First-principles data

Crystal & Space group & System & Theory & Remark & Result \\
\hline
CdInAlS4 & - & sheet & r2SCAN+D4 & doubtful & EA 4.07 eV \\
1T-HfS2 & P-3m1 & sheet, 2 layers & SevenNet-0+D3(BJ) (machine-learned potential) & - & cleaving energy 0.44 J m-2 \\